| formula | space group | theory | remark | highest phonon wavenumber at q = 0 (without LO–TO splitting) [cm-1] |
|---|---|---|---|---|
| Sc3In3GaN7 (scandium indium gallium nitride) | R3m, #160 | PET-OMat-S (machine-learned potential) | without LO-TO splitting | 616 |